Calculated properties

With r2SCAN+rVV10, we obtain for the band of the skeletal bend at Mo bonded to three N and Si (mixed with the skeletal bend at C bonded to three C and N; the higher in wavenumber of 2 such; 2 modes per cell) at the reacting site after the step Si-H* + Mo(NtBu)2(NMe2)2 → Si-Mo(NtBu)2(NMe2)* + HNMe2 on hydrogen-terminated silicon (100)-(2×1) with one hydrogen atom at each end of every dimer (1.2 nm² cell) (remark: the product may have lower forms) a mean harmonic wavenumber weighted by IR intensity of 524 1/cm and a harmonic vibrational frequency upon H-to-D isotopic substitution of 483 1/cm.

With r2SCAN+rVV10, we obtain for the band of the bend of OH bonded to Hf and Si (mixed with the wag of NH2 bonded to Hf and N; one mode per cell) at the reacting site after the step O-HfCl3* + N2H4 → O-HfCl2(NHNH2)* + HCl (earlier: HfCl4 binds at O-H and loses Cl as HCl) on α-cristobalite SiO2(101) with 4.9 single silanols per nm² (1.6 nm² cell) (remark: such values missed their lab check in r2SCAN+rVV10; the product may have lower forms) a harmonic vibrational frequency of 1064 1/cm.

Calculations on the C self-interstitial (C_i) in cubic diamond (C) (charge +1, D2 but nearly D2d symmetry, local vibrational mode: the highest of 2, mainly a stretch of C-C) with r²SCAN yield a harmonic frequency of 1904 1/cm, a harmonic frequency with ¹³C substituted for ¹²C at the defect C atom of 1868 1/cm and a harmonic vibrational frequency with carbon-13 substituted for carbon-12 at a neighboring site 1.28 Å from the defect's carbon atom of 1868 1/cm.

Calculations on the N–N complex (N_O–N_O) in cassiterite (SnO2) (charge +2, C1 symmetry, local vibrational mode: the only one, mainly a stretch of N-N) with HSE06 at r2SCAN's lattice (remark: its lab check passed, but had no case like this) yield a harmonic frequency of 1397 1/cm.

Calculations on the La–H complex (La_Hf–H_i) in m-HfO2 (charge 0, C1 symmetry, local vibrational mode: the 2nd highest of 2, a bend or wag of H across its bond to O) with RPBE at r2SCAN's lattice yield a harmonic frequency of 904 1/cm.

Calculations on the band of the bend of OH bonded to three Rh (mixed with the antisymmetric Rh-O stretch of OH bonded to three Rh; 2 modes per cell) at the reacting site after the step H2O → OH* + H* (H2O dissociates at a bond to H) on pristine Rh(111) slab (1.0 nm² cell) with r2SCAN+rVV10 (remark: such values missed their lab check in r2SCAN+rVV10; the product may have lower forms) yield a mean harmonic wavenumber weighted by IR intensity of 497 1/cm and a harmonic vibrational frequency upon H-to-D isotopic substitution of 409 1/cm.

Calculations on the band of the bend of CH bonded to two C and N (mixed with the rock of CH3 bonded to C; C-C stretch of CH3 bonded to C; the lower in wavenumber of 2 such; 2 modes per cell) at the reacting site after the step SiH3(NiPr2) → SiH3* + NiPr2* on bare Mo(110) (1.1 nm² cell) with r2SCAN+rVV10 (remark: such values missed their lab check in r2SCAN+rVV10; the product may have lower forms) yield a mean harmonic wavenumber weighted by IR intensity of 1212 1/cm.

With RPBE at r2SCAN's lattice, we obtain for a S atom occupying a Si lattice site (S_Si) in 4H-SiC (4H polytype, charge +2, C3v symmetry, local vibrational mode: the 2nd highest of 3, mostly of atoms other than the defect's S, 2-fold degenerate, in a phonon gap) (remark: its lab check passed, but had no case like this) a harmonic frequency of 688 1/cm.

Calculations on the band of the bend of CH bonded to two C and Hf (mixed with the C-C stretch of CH bonded to two C; C-C stretch of CH3 bonded to C; the 3rd highest in wavenumber of 8 such; one mode per cell) at the reacting site after the step O-H* + Hf(MeCp)2Me(OMe) → O-Hf(MeCp)2(OMe)* + CH4 on hydroxylated α-Al2O3(0001), with 15.3 bridging OH per nm² (1.4 nm² cell) with PBEsol (remark: such values missed their lab check in r2SCAN+rVV10; the product may have lower forms) yield a harmonic vibrational frequency of 1195 1/cm.

With HSE06, we obtain for O on S's site next to Ti on Mo's site in 2H-MoS2 [P63/mmc] (2H polytype, at the measured lattice, charge -1, Cs symmetry, local vibrational mode: the highest of 3) a harmonic frequency of 563 1/cm.

With r2SCAN+rVV10, we obtain for the band of the antisymmetric Hf-N stretch of N bonded to two C and Hf (mixed with the rock of CH3 bonded to N; skeletal bend at N bonded to two C and Hf; 2 modes per cell) at the reacting site after the step O-H* + Hf(NMe2)4 → O-Hf(NMe2)3* + HNMe2 on AlN(10-10) with 1 ML OH atop surface Al and 1 ML H atop surface N (one per site) (0.9 nm² cell) (remark: noisy force constants; the product may have lower forms) a mean harmonic wavenumber weighted by IR intensity of 527 1/cm and a harmonic vibrational frequency upon H-to-D isotopic substitution of 460 1/cm.

Calculations on the band of the antisymmetric Si-N stretch of NH bonded to two Si (mixed with the Si-N stretch of NH2 bonded to Si; 3 modes per cell) on a-Si2N2O surface model with a mixed termination of NH2 at 1.7/nm², OH at 3.4/nm² and NH at 3.4/nm² (1.2 nm² cell) with rev-vdW-DF2 (remark: such values missed their lab check in r2SCAN+rVV10; one small patch, and a learned potential made the glass) yield a mean harmonic wavenumber weighted by IR intensity of 873 1/cm.

Calculations on Si on Hf's site next to W on Hf's site in HfZrO4 [Pc] (polar orthorhombic phase, Hf and Zr in alternate (001) planes, charge +2, C1 symmetry, local vibrational mode: the 3rd highest of 3 found about its light atoms) with HSE06 at r2SCAN's lattice (remark: its lab check passed, but had no case like this; may lie within the host's longitudinal optical band) yield a harmonic wavenumber for a supercell of 96 lattice sites with single-k-point sampling of 861 1/cm.

Calculations on the band of the antisymmetric N-H stretch of weakly hydrogen-bonded NH2 bonded to Si (one mode per cell) at the reacting site after the step N-H* + HfCl4 → N-HfCl3* + HCl on amorphous Si3N4 at surface coverages of 4.3 nm⁻² for NH2 and 4.3 nm⁻² for NH (1.2 nm² cell) with rev-vdW-DF2 (remark: such values missed their lab check in r2SCAN+rVV10; one small patch, and a learned potential made the glass; the product may have lower forms) yield a harmonic vibrational frequency of 3462 1/cm.

With rev-vdW-DF2, we obtain for the band of the Si-Si stretch of SiH2 bonded to C and Si (mixed with the motion of the slab's own bonds; one mode per cell) at the reacting site after the step SiH3CH3(g) → SiH2CH3* + H* (at the two atoms of one dimer (bare Si and bare Si)) on clean Si0.25Ge0.75(001)(2×1) (2.5 nm² cell) (remark: the product may have lower forms) a harmonic vibrational frequency of 448 1/cm.

With PBEsol, we obtain for the band of the bend of OH bonded to three Y (the lower in wavenumber of 2 such; one mode per cell) at the reacting site after the step O-H* + MoO2Cl2 → O-MoO2Cl* + HCl on hydroxyl-terminated bixbyite Y2O3(111) with 3.1 bridging OH groups per square nanometer (1.9 nm² cell) (remark: such values missed their lab check in r2SCAN+rVV10; the product may have lower forms) a harmonic vibrational frequency of 470 1/cm.

With HSE06 at r2SCAN's lattice, we obtain for the N–vacancy complex (N_O–V_In) in cubic In2O3 (charge 0, C1 symmetry, local vibrational mode: the 2nd highest of 2, in a phonon gap) (remark: its lab check passed, but had no case like this; may lie within the host's longitudinal optical band) a harmonic frequency of 263 1/cm.

With RPBE at r2SCAN's lattice, we obtain for the P–vacancy complex (P_Ge–V_Ge) in hexagonal GeO2 (charge -1, C1 symmetry, local vibrational mode: the 2nd highest of 6 found about its light atoms, mainly a stretch of O-P) (remark: its lab check passed, but had no case like this; further local modes may be missing; may lie within the host's longitudinal optical band) a harmonic frequency of 942 1/cm.

Calculations on the band of the symmetric Ir-C stretch of CH bonded to two C and Ir (one mode per cell) at the reacting site after the step RuCp2 → Ru(C5H5)* + C5H5* on bare Ir(111) (1.0 nm² cell) with r2SCAN+rVV10 (remark: such values missed their lab check in r2SCAN+rVV10; the product may have lower forms) yield a harmonic vibrational frequency of 376 1/cm and a harmonic vibrational frequency upon H-to-D isotopic substitution of 372 1/cm.

With rev-vdW-DF2, we obtain for the band of the rock of CH3 bonded to three Ru (2 modes per cell) at the reacting site before the step Me* → CH2* + H* (earlier: Me is adsorbed alone) on pristine Ru(0001) slab (1.0 nm² cell) (remark: such values missed their lab check in r2SCAN+rVV10) a mean harmonic wavenumber weighted by IR intensity of 446 1/cm.

Calculations on the band of the rock of CH3 bonded to N (the 2nd highest in wavenumber of 3 such; one mode per cell) at the reacting site after the step SiMe3(NMe2) → SiMe3* + NMe2* on bare GaN(10-10) surface with no adsorbates (1.0 nm² cell) with r2SCAN+rVV10 (remark: the product may have lower forms) yield a harmonic vibrational frequency of 1102 1/cm and a harmonic vibrational frequency upon H-to-D isotopic substitution of 844 1/cm.

Calculations on the band of the rock of SiH3 bonded to O (2 modes per cell) at the reacting site before the step O-H* + O-SiH3* → (O)2SiH2* + H2 (earlier: SiH3(NiPr2) binds at O-H and loses NiPr2 as HNiPr2) on a-InGaZnO4 with 6.9 surface OH sites per nm² (1.2 nm² cell) with r2SCAN+rVV10 (remark: such values missed their lab check in r2SCAN+rVV10; one small patch, and a learned potential made the glass) yield a mean harmonic wavenumber weighted by IR intensity of 730 1/cm and a harmonic vibrational frequency upon H-to-D isotopic substitution of 560 1/cm.

Calculations on the Cu–Li complex (Cu_Zn–Li_i) in wurtzite ZnO [P63mc] (charge 0, Cs symmetry, local vibrational mode: the 5th highest of 7, mainly a stretch of O-Li, in a phonon gap) with r²SCAN (remark: its lab check passed, but had no case like this) yield a harmonic frequency of 361 1/cm, a harmonic frequency with ⁶Li replacing ⁷Li at the defect's Li site of 365 1/cm and a ¹⁸O-labelled mode wavenumber in the harmonic approximation (label replacing one ¹⁶O at 2.13 Å from the Li of the defect) of 354 1/cm.

Calculations on the Be–vacancy complex (Be_Ga–V_As) in cubic GaAs (charge 0, Cs symmetry, local vibrational mode: the 2nd highest of 3, mainly a stretch of As-Be) with PBEsol at r2SCAN's lattice yield a harmonic wavenumber for a supercell of 64 lattice sites with single-k-point sampling of 565 1/cm.

With rev-vdW-DF2, we obtain for the band of the rock of CH3 bonded to Si (mixed with the antisymmetric Si-C stretch of CH3 bonded to Si; the lower in wavenumber of 2 such; 2 modes per cell) at the reacting site after the step O-H* + SiMe3(NMe2) → O-SiMe3* + HNMe2 on hydroxylated h-La2O3(0001) slab carrying 10.0 OH groups per nm² (1.2 nm² cell) (remark: such values missed their lab check in r2SCAN+rVV10; one of several forms of this termination; the product may have lower forms) a mean harmonic wavenumber weighted by IR intensity of 731 1/cm.

With HSE06 at r2SCAN's lattice, we obtain for the vacancy–H complex (V_Te–H_i) in zinc-blende CdTe (charge -1, C2v symmetry, local vibrational mode: the highest of 3, an asymmetric Cd-H-Cd stretch) (remark: the cell may be too small; rough, as the stretch pulls hard on its neighbours) a harmonic wavenumber for a supercell of 64 lattice sites with single-k-point sampling of 1208 1/cm.

With r²SCAN, we obtain for the Be–Se complex (Be_In–Se_P) in zinc-blende InP [F-43m] (charge 0, C3v symmetry, local vibrational mode: the highest of 4, 2-fold degenerate) a harmonic frequency of 485 1/cm and a harmonic wavenumber for a supercell of 64 lattice sites with single-k-point sampling of 486 1/cm.

Calculations on C on O's site next to Ga on Zr's site in monoclinic ZrO2 [P21/c] (charge +2, at a 3-fold site of O, C1 symmetry, local vibrational mode: the highest of 2) with r²SCAN (remark: its lab check passed, but had no case like this) yield a harmonic frequency of 1206 1/cm, a harmonic frequency with ¹³C substituted for ¹²C at the defect C atom of 1177 1/cm and a ¹⁸O-labelled mode wavenumber in the harmonic approximation (label replacing one ¹⁶O at 1.34 Å from the C of the defect) of 1193 1/cm.